Computed values

bare TiN(100) surface, reaction Mo(cht)(CO)3 → Mo(cht)(CO)2* + CO* (Mo(cht)(CO)3 = tricarbonyl(cycloheptatriene)molybdenum) at a full inhibitor layer of acetylacetone (enol) (bound by Hacac → C5H7O2* + ½ H2; 3.4 per nm²), A = 1.78 nm², P = 10 Pa by transition-state theory on optB88-vdW//r²SCAN+rVV10 (remark: not checked against measurements; from a constrained structure, not a true saddle; with estimated vibrations) => log10 of the reaction probability at 250 °C -42.7